Simulation summary

| formula | case | theory | remark | ICOHP(Br-Si), mean for added Br bonded to 1 Si [eV] | mean Br-Si bond order (ICOBI) for added Br bonded to 1 Si |
|---|---|---|---|---|---|
| initially bare β-Si3N4(10-10), after adsorbing 3.0 HBr per nm² | 1.32 nm² cell | r2SCAN+rVV10 | a rebuilt layer, which a real surface needn't reach; from a provisional projection | -6.77 | 0.88 |